{"formula": "α-O4SnW", "case": "temperature: 900, bands: hse06, carriers: electrons, doping: 19", "xc": "perturbation theory (r2SCAN)", "high-frequency dielectric constant used as input to AMSET": 6.4}
{"formula": "Al2GeS", "sg": "I-42d, #122", "xc": "perturbation theory (r2SCAN)", "high-frequency dielectric constant used as input to AMSET": 8.9}
{"formula": "AuGaSe2", "sg": "Ibam", "case": "temperature: 600, bands: hse06, carriers: holes, doping: 19", "xc": "perturbation theory (r2SCAN)", "high-frequency dielectric constant used as input to AMSET": 8.1}
{"formula": "Al3K2NaSn15", "sg": "P1, #1", "case": "temperature: 900, bands: hse06, carriers: holes, doping: 19", "xc": "perturbation theory (r2SCAN)", "high-frequency dielectric constant used as input to AMSET": 16.4}
{"formula": "AgCuGeMgTe4", "sg": "I-4, #82", "case": "temperature: 900, bands: hse06, carriers: electrons, doping: 19", "xc": "perturbation theory (r2SCAN)", "high-frequency dielectric constant used as input to AMSET": 11.1}
{"formula": "Bi2S2Te", "sg": "R3m, #160", "xc": "perturbation theory (r2SCAN)", "high-frequency dielectric constant used as input to AMSET": 15.0}
{"formula": "Cl6CuRb2Sc", "sg": "Fm-3m, #225", "case": "temperature: 300, bands: hse06, carriers: electrons, doping: 19", "xc": "perturbation theory (r2SCAN+U)", "high-frequency dielectric constant used as input to AMSET": 3.4}
{"formula": "As16HgMg3", "sg": "C2, #5", "case": "temperature: 300, bands: hse06, carriers: holes, doping: 19", "xc": "perturbation theory (r2SCAN)", "high-frequency dielectric constant used as input to AMSET": 13.3}
{"formula": "BiSbTe4", "sg": "P3m1, #156", "case": "temperature: 600, bands: hse06, carriers: holes, doping: 19", "xc": "perturbation theory (r2SCAN)", "high-frequency dielectric constant used as input to AMSET": 24.1}
{"formula": "Hf2In6Li6Ni8Pb2TiZr5", "sg": "Cm, #8", "case": "temperature: 300, bands: hse06, carriers: electrons, doping: 19", "xc": "perturbation theory (r2SCAN)", "high-frequency dielectric constant used as input to AMSET": 22.6}
{"formula": "antiperovskite NSbSr3", "sg": "Pm-3m, #221", "case": "temperature: 600, bands: hse06, carriers: holes, doping: 19", "xc": "perturbation theory (r2SCAN)", "high-frequency dielectric constant used as input to AMSET": 8.2}
{"formula": "NbRe5Te8", "sg": "P1, #1", "case": "temperature: 600, bands: hse06, carriers: holes, doping: 19", "xc": "perturbation theory (r2SCAN)", "high-frequency dielectric constant used as input to AMSET": 15.9}
{"formula": "HgP2", "sg": "Pna21, #33", "case": "temperature: 300, bands: hse06, carriers: holes, doping: 19", "xc": "perturbation theory (r2SCAN)", "high-frequency dielectric constant used as input to AMSET": 11.6}
{"formula": "Li5BaYCdBi2Sb2", "sg": "P3m1", "case": "temperature: 600, bands: hse06, carriers: electrons, doping: 19", "xc": "perturbation theory (r2SCAN)", "high-frequency dielectric constant used as input to AMSET": 13.8}
{"formula": "Pb7Bi4Te13", "sg": "P-1", "case": "temperature: 600, bands: hse06, carriers: electrons, doping: 19", "xc": "perturbation theory (r2SCAN)", "high-frequency dielectric constant used as input to AMSET": 23.1}
{"formula": "As2PtSr4", "sg": "I-42d, #122", "case": "temperature: 900, bands: hse06, carriers: electrons, doping: 19", "xc": "perturbation theory (r2SCAN)", "high-frequency dielectric constant used as input to AMSET": 10.1}
{"formula": "AgAlGeTe4", "sg": "I-4, #82", "case": "temperature: 600, bands: hse06, carriers: holes, doping: 19", "xc": "perturbation theory (r2SCAN)", "high-frequency dielectric constant used as input to AMSET": 10.2}
{"formula": "AuCu2Se4V", "sg": "P-42c, #112", "xc": "perturbation theory (r2SCAN)", "high-frequency dielectric constant used as input to AMSET": 8.2}
{"formula": "SnTe3Zr", "sg": "Fddd, #70", "case": "temperature: 600, bands: hse06, carriers: holes, doping: 19", "xc": "perturbation theory (r2SCAN)", "high-frequency dielectric constant used as input to AMSET": 14.7}
{"formula": "CdAs2", "sg": "I4122", "case": "temperature: 300, bands: hse06, carriers: holes, doping: 19", "xc": "perturbation theory (r2SCAN)", "high-frequency dielectric constant used as input to AMSET": 12.4}
{"formula": "AgNTeTh", "sg": "P4/nmm, #129", "case": "temperature: 600, bands: hse06, carriers: holes, doping: 19", "xc": "perturbation theory (r2SCAN)", "high-frequency dielectric constant used as input to AMSET": 9.5}
{"formula": "BiCdI3Te", "sg": "P3m1, #156", "case": "temperature: 900, bands: hse06, carriers: electrons, doping: 19", "xc": "perturbation theory (r2SCAN)", "high-frequency dielectric constant used as input to AMSET": 6.8}
{"formula": "BiGaNaSb3", "sg": "Pnma, #62", "case": "temperature: 600, bands: hse06, carriers: electrons, doping: 19", "xc": "perturbation theory (r2SCAN)", "high-frequency dielectric constant used as input to AMSET": 16.3}
{"formula": "As3SbSi2Zn2", "sg": "C2, #5", "xc": "perturbation theory (r2SCAN)", "high-frequency dielectric constant used as input to AMSET": 12.1}